First-principles data

According to HSE06 hybrid DFT, substitutional Ta on an Hf site near the amorphous HfO2/amorphous SiO2 interface (interface 2, depth 0.1 Å into a-HfO2, 7 oxygen neighbors) (remark: one site in one model; a metastable level; the glass itself may hold the carrier; includes a wider rearrangement of the stack; not converged with the cell's size; this method missed its lab check) has a vertical transition level relative to the a-HfO2 valence band maximum, q = -2 → -3 of 5.61 eV, a reorganisation energy released in charge state -3 after vertical charge transition from -2 of 0.99 eV, a vertical transition level relative to the a-HfO2 valence band maximum, q = -3 → -2 of 3.58 eV, a reorganisation energy released in charge state -2 after vertical charge transition from -3 of 1.04 eV and a mass-weighted displacement ΔQ between charge states -2 and -3 of 2.6 amu^½ Å.